MnGeS4 (C2/m) / HSE / largest spin moment on one atom: 3.380 μB
rhombohedral KNdO2 (R-3m, No. 166) / MS-PBEl / largest spin moment on one atom: 2.697 μB
trigonal Sr3HfTiMnO9 (P3m1, No. 156) / r²SCAN / largest spin moment on one atom: 2.769 μB
tetragonal GdCo2Ge2 (I4/mmm, No. 139), +4.5% shear strain between [001] and [100] / GGA-PBEsol (remark: doubtful: the result may have an error that comes from the set-up or the analysis) / largest spin moment on one atom: 7.024 μB